DFT-PBEsol predicts that cubic GdIn₃ in Pm3̄m has an electronic DOS in a window of about ±0.2 eV centered on the Fermi energy of 0.551 states/eV per atom and a maximum atom-resolved spin moment of 6.973 μ_B.
DFT-PBEsol predicts that monoclinic CoPt₂NiSi₄ in Pm (-3% (010) biaxial strain) (remark: doubtful: the average over energy may be far from the value at the Fermi level itself, and can even change the other way) has an electronic DOS in a window of about ±0.2 eV centered on the Fermi energy of 0.276 states/eV per atom.
DFT (r2SCAN) gives NbTaC2 in P-6m2 an electronic DOS in a window of about ±0.2 eV centered on the Fermi energy of 0.442 states/eV per atom and a mean carrier speed at the Fermi energy of 6.083 10⁵ m/s.
DFT-PBE predicts that rhombohedral NiRhCo₂ in R3̄m has an electronic DOS in a window of about ±0.2 eV centered on the Fermi energy of 1.328 states/eV per atom, a mean carrier speed at the Fermi energy of 2.885 10⁵ m/s, a spin polarization near E_F of -60.59 %, a maximum atom-resolved spin moment of 1.826 μ_B, a direction-averaged ω_p of 6.371 eV and an ω_p (basal plane) of 6.746 eV.
DFT (LDA) predicts that B1 lanthanum monosulfide has an electronic DOS in a window of about ±0.2 eV centered on the Fermi energy of 0.460 states/eV per atom and a mean carrier speed at the Fermi energy of 8.711 10⁵ m/s.
DFT-PBEsol gives orthorhombic Mn₂GaSi in Pmn2₁ (FM state) an electronic DOS in a window of about ±0.2 eV centered on the Fermi energy of 0.634 states/eV per atom, a spin polarization near E_F of -14.79 % and a maximum atom-resolved spin moment of 2.800 μ_B.
DFT-PBE gives monoclinic CrMnB₈ in C2/m (+1.2% uniaxial strain parallel to [100]) an electronic DOS in a window of about ±0.2 eV centered on the Fermi energy of 0.164 states/eV per atom, a spin polarization near E_F of 26.82 %, a maximum atom-resolved spin moment of 0.619 μ_B, a strain energy per atom of 1.693 meV/atom and a uniaxial tensile stress (negative in compression) of 6.194 GPa.
DFT-PBE predicts that LaFe2SbO6 in R32 (remark: not the ground state; doubtful) has an electronic DOS in a window of about ±0.2 eV centered on the Fermi energy of 0.588 states/eV per atom.
DFT-PBE predicts that VReS4 in P-6m2 (+3% biaxial strain in the (0001) plane, other dimensions held) has an electronic DOS in a window of about ±0.2 eV centered on the Fermi energy of 0.910 states/eV per atom.
PBE+D3(BJ) gives tetragonal Ag₂CuAl in P4/mmm an electronic DOS in a window of about ±0.2 eV centered on the Fermi energy of 0.285 states/eV per atom and a mean carrier speed at the Fermi energy of 11.00 10⁵ m/s.
PW91 predicts that cubic NbCo in Pm3̄m has an electronic DOS in a window of about ±0.2 eV centered on the Fermi energy of 0.850 states/eV per atom, a mean carrier speed at the Fermi energy of 3.507 10⁵ m/s, a spin polarization near E_F of 18.53 % and a maximum atom-resolved spin moment of 1.372 μ_B.
PBE+D3 gives Cu6SnSb in Pmm2 an electronic DOS in a window of about ±0.2 eV centered on the Fermi energy of 0.211 states/eV per atom.
TPSS predicts that rhombohedral Fe₄O₃S₃ in R32 (remark: not the ground state) has an electronic DOS in a window of about ±0.2 eV centered on the Fermi energy of 0.745 states/eV per atom, a spin polarization near E_F of 3.98 % and a maximum atom-resolved spin moment of 3.511 μ_B.
optB88-vdW gives hexagonal ordered Hf₀.₅Zr₀.₅N in P6̄m2 an electronic DOS in a window of about ±0.2 eV centered on the Fermi energy of 0.267 states/eV per atom.
rev-vdW-DF2 gives trigonal AlBCSe in P3m1 (cell parameters taken from AlBCS) an electronic DOS in a window of about ±0.2 eV centered on the Fermi energy of 0.240 states/eV per atom and a mean carrier speed at the Fermi energy of 9.798 10⁵ m/s.
DFT (LDA) predicts that orthorhombic ordered Ga₁.₅Al₀.₅NAs in Cmm2 (cell parameters taken from Ga₃AlN₂P₂) has an electronic DOS in a window of about ±0.2 eV centered on the Fermi energy of 0.135 states/eV per atom.
DFT (LDA) predicts that monoclinic PtPdNi₂Si₄ in Pm has an electronic DOS in a window of about ±0.2 eV centered on the Fermi energy of 0.317 states/eV per atom.
DFT-PBEsol predicts that hexagonal niobium diboride has an electronic DOS in a window of about ±0.2 eV centered on the Fermi energy of 0.332 states/eV per atom and a mean carrier speed at the Fermi energy of 8.304 10⁵ m/s.
DFT-PBE predicts that a sheet of NbSe2 (+1.5% biaxial strain in its plane) has an electronic DOS in a window of about ±0.2 eV centered on the Fermi energy of 0.943 states/eV per atom, a strain energy per atom of 5.418 meV/atom and a mean in-plane 2D stress (positive = tensile) of 1.703 N/m.
revPBE gives orthorhombic ordered Si₀.₅Ge₀.₂₅Sn₀.₂₅ in Pmm2 an electronic DOS in a window of about ±0.2 eV centered on the Fermi energy of 0.104 states/eV per atom.
rev-vdW-DF2 predicts that trigonal SnReSe₄ in P3̄m1 has an electronic DOS in a window of about ±0.2 eV centered on the Fermi energy of 0.466 states/eV per atom, a spin polarization near E_F of 51.88 % and a maximum atom-resolved spin moment of 0.869 μ_B.
MS2 predicts that trigonal Ce₂LaO₃ in P3̄m1 (remark: doubtful) has an electronic DOS in a window of about ±0.2 eV centered on the Fermi energy of 0.828 states/eV per atom.
DFT (r2SCAN) gives cubic Nb₄CN₃ in Pm3̄m (cell parameters taken from Hf₄CN₃) an electronic DOS in a window of about ±0.2 eV centered on the Fermi energy of 0.512 states/eV per atom, a VRH shear modulus G of 126.2 GPa, a VRH Young's modulus of 319.8 GPa, an elastic tensor component C11 of 444.0 GPa, an elastic tensor component C12 of 121.0 GPa and an elastic tensor component C44 of 107.0 GPa.
revTPSS gives CuAu-type MgIn (-1% (110) biaxial strain) an electronic DOS in a window of about ±0.2 eV centered on the Fermi energy of 0.386 states/eV per atom, a mean carrier speed at the Fermi energy of 13.00 10⁵ m/s, a strain energy per atom of 2.045 meV/atom and a half-trace of the in-plane stress tensor (compression negative) of -1.067 GPa.
GFN1-xTB (tight binding) gives trigonal NbMoS₃Se in P3m1 (-1% uniaxial strain parallel to [11̄00]) an electronic DOS in a window of about ±0.2 eV centered on the Fermi energy of 0.778 states/eV per atom, a strain energy per atom of 0.571 meV/atom and a uniaxial tensile stress (negative in compression) of -1.206 GPa.
DFT (r2SCAN) gives Heusler MnCo2Sb in Fm-3m (remark: doubtful) an electronic DOS in a window of about ±0.2 eV centered on the Fermi energy of 0.195 states/eV per atom and a spin polarization near E_F of 99.76 %.
DFT-PBEsol gives antifluorite magnesium plumbide (+1% uniaxial strain parallel to [110]) an electronic DOS in a window of about ±0.2 eV centered on the Fermi energy of 0.101 states/eV per atom, a strain energy per atom of 0.379 meV/atom and a uniaxial tensile stress (negative in compression) of 0.514 GPa.
AM05 gives orthorhombic PtCoGeSi in Pmc2₁ (-1.5% uniaxial strain parallel to [100]) an electronic DOS in a window of about ±0.2 eV centered on the Fermi energy of 0.285 states/eV per atom.
revPBE gives TaNiSi in F-43m an electronic DOS in a window of about ±0.2 eV centered on the Fermi energy of 0.712 states/eV per atom and a mean carrier speed at the Fermi energy of 3.888 10⁵ m/s.
DFT (r2SCAN) predicts that a two-dimensional structure of germanium (Ge) has an electronic DOS in a window of about ±0.2 eV centered on the Fermi energy of 0.102 states/eV per atom and an average in-plane Young's modulus of the sheet of 58.54 N/m.
DFT-PBE gives orthorhombic MnAg₃ in Cmmm (remark: not the ground state) an electronic DOS in a window of about ±0.2 eV centered on the Fermi energy of 0.466 states/eV per atom, a mean carrier speed at the Fermi energy of 5.325 10⁵ m/s, a spin polarization near E_F of -38.65 % and a maximum atom-resolved spin moment of 3.743 μ_B.
DFT-PBEsol gives HfSc3 in P-6m2 an electronic DOS in a window of about ±0.2 eV centered on the Fermi energy of 1.766 states/eV per atom and a mean carrier speed at the Fermi energy of 2.112 10⁵ m/s.